First-principles data

| Crystal | Symmetry | System | Method | Remark | Result |
|---|---|---|---|---|---|
| wurtzite ZnO | P63mc | As on O's site, net spin 0 μB at charge +5 and 1 μB at charge +4, in a metastable form at charge +5 | DFT-HSE06 | it has rearranged away from the named sites; one charge is never the lowest (negative U); the same atoms are lower as another defect; an unsure charge correction; one vibration describes it poorly; such values missed their lab check | S (q = +5, from the q = +4 geometry) 60; effective phonon energy ħΩ in charge state +5, along the +5/+4 configuration coordinate 37 meV; effective phonon energy ħΩ in charge state +4, along the +5/+4 configuration coordinate 17 meV |
| β-Si3N4 | No. 176 | Tc_Si defect, total magnetization (μB): 2 for q = -3, 3 for q = -4, metastable minimum for q = -3 | DD-r²SCAN | one charge is never the lowest (negative U); an unsure charge correction; one vibration describes it poorly; such values missed their lab check | S (q = -3, from the q = -4 geometry) 23; effective phonon energy ħΩ in charge state -3, along the -3/-4 configuration coordinate 54 meV; S (q = -4, from the q = -3 geometry) 20; effective phonon energy ħΩ in charge state -4, along the -3/-4 configuration coordinate 59 meV; full width at half maximum of the emission band at 0 K for electron capture at charge -3 0.44 eV; photoluminescence linewidth at 0 K for recombination of a valence-band hole with the defect in charge state -4 0.46 eV |
| c-Si | - | C_Si-Na_i pair, net spin moment: 0 μB for charge +1, 1 μB for charge 0 | DFT-HSE06 | one charge is never the lowest (negative U); the pair isn't bound at some charges; one vibration describes it poorly; from an extrapolated curve; such values missed their lab check | S (q = 0, from the q = +1 geometry) 25 |
| baddeleyite-type HfO2 | - | N_O-V_O pair, first O site 3-coordinate by Hf, mean 2.08 Å, second O site 3-coordinate by Hf, mean 2.08 Å, spin-only moments 0 μB (charge +3) and 1 μB (charge +2), charge +3 in a higher-lying local minimum | DD-r²SCAN | a lower electronic state was found; one charge is never the lowest (negative U); one vibration describes it poorly; such values missed their lab check | S (q = +3, from the q = +2 geometry) 35; effective phonon energy ħΩ in charge state +3, along the +3/+2 configuration coordinate 60 meV; S (q = +2, from the q = +3 geometry) 100; effective phonon energy ħΩ in charge state +2, along the +3/+2 configuration coordinate 37 meV |
| ZB GaAs | - | Si_As-V_Ga pair, net spin moment: 0 μB for charge 0, 1 μB for charge -1 | HISS | it has rearranged away from the named sites; the same atoms are lower as another defect; one charge is never the lowest (negative U); one vibration describes it poorly; from an extrapolated curve; such values missed their lab check | S (q = 0, from the q = -1 geometry) 42 |
| low quartz (SiO2) | - | B_i defect, total magnetization (μB): 1 for q = 0, 0 for q = -1, metastable minimum for q = 0 | DD-r²SCAN | one charge is never the lowest (negative U); one vibration describes it poorly; such values missed their lab check | S (q = 0, from the q = -1 geometry) 42; effective phonon energy ħΩ in charge state 0, along the 0/-1 configuration coordinate 35 meV; S (q = -1, from the q = 0 geometry) 44; effective phonon energy ħΩ in charge state -1, along the 0/-1 configuration coordinate 45 meV; photoluminescence linewidth at 0 K for recombination of a valence-band hole with the defect in charge state -1 0.59 eV |
| cubic Y2O3 | Ia-3 | Ge on Y's site, on the Y site with 6 O neighbours at a mean 2.28 Å, net spin 0 μB at charge +1 and 1 μB at charge 0 | HISS | one charge is never the lowest (negative U); one vibration describes it poorly; such values missed their lab check | S (q = +1, from the q = 0 geometry) 40; effective phonon energy ħΩ in charge state +1, along the +1/0 configuration coordinate 69 meV; effective phonon energy ħΩ in charge state 0, along the +1/0 configuration coordinate 27 meV |
| HfZrO4 | Pc | N on O's site, on the O site with 2 Hf + 1 Zr neighbours at a mean 2.11 Å, net spin 0 μB at charge +1 and 1 μB at charge 0 | DFT-HSE06 | a lower electronic state was found; one charge is never the lowest (negative U); one vibration describes it poorly; such values missed their lab check | S (q = +1, from the q = 0 geometry) 36; effective phonon energy ħΩ in charge state +1, along the +1/0 configuration coordinate 58 meV; effective phonon energy ħΩ in charge state 0, along the +1/0 configuration coordinate 37 meV |
| zinc blende GaP | - | P_Ga defect, net spin moment: 1 μB for charge +1, 0 μB for charge 0 | HISS | one vibration describes it poorly; such values missed their lab check | S (q = +1, from the q = 0 geometry) 55; effective phonon energy ħΩ in charge state +1, along the +1/0 configuration coordinate 27 meV; S (q = 0, from the q = +1 geometry) 14; effective phonon energy ħΩ in charge state 0, along the +1/0 configuration coordinate 26 meV |
| bromellite (BeO) | - | F_O defect, total magnetization (μB): 1 for q = -2, 0 for q = -3, metastable minimum for q = -2 | DFT-r2SCAN | it has rearranged away from the named sites; one charge is never the lowest (negative U); one vibration describes it poorly; such values missed their lab check | S (q = -2, from the q = -3 geometry) 42; effective phonon energy ħΩ in charge state -2, along the -2/-3 configuration coordinate 48 meV; S (q = -3, from the q = -2 geometry) 35; effective phonon energy ħΩ in charge state -3, along the -2/-3 configuration coordinate 47 meV; photoluminescence linewidth at 0 K for recombination of a valence-band hole with the defect in charge state -3 0.64 eV |
| InGaZnO4 | P2/m | Ga on Zn's site next to interstitial O, with its cations ordered, net spin 0 μB at charge +1 and 1 μB at charge 0, in a metastable form at charge +1 | HISS | a lower electronic state was found; one charge is never the lowest (negative U); the pair isn't bound at some charges; one vibration describes it poorly; from an extrapolated curve; such values missed their lab check | S (q = 0, from the q = +1 geometry) 150 |
| β-Ga2O3 | C2/m | Na on Ga's site, on the Ga site with 6 O neighbours at a mean 2.00 Å, net spin 0 μB at charge 0 and 1 μB at charge -1 | DD-r²SCAN | a lower electronic state was found; one vibration describes it poorly; from an extrapolated curve; such values missed their lab check | S (q = -1, from the q = 0 geometry) 120 |
| rhombohedral LaAlO3 | R-3c | interstitial H, net spin 1 μB at charge 0 and 0 μB at charge -1 | HISS | one charge is never the lowest (negative U); one vibration describes it poorly; such values missed their lab check | S (q = 0, from the q = -1 geometry) 28; effective phonon energy ħΩ in charge state 0, along the 0/-1 configuration coordinate 49 meV; S (q = -1, from the q = 0 geometry) 44; effective phonon energy ħΩ in charge state -1, along the 0/-1 configuration coordinate 48 meV; photoluminescence linewidth at 0 K for recombination of a valence-band hole with the defect in charge state -1 0.49 eV |
| zinc blende AlAs | No. 216 | H_i defect, net spin moment: 0 μB for charge +1, 1 μB for charge 0 | HISS | one charge is never the lowest (negative U); one vibration describes it poorly; such values missed their lab check | S (q = +1, from the q = 0 geometry) 65; effective phonon energy ħΩ in charge state +1, along the +1/0 configuration coordinate 30 meV; effective phonon energy ħΩ in charge state 0, along the +1/0 configuration coordinate 32 meV |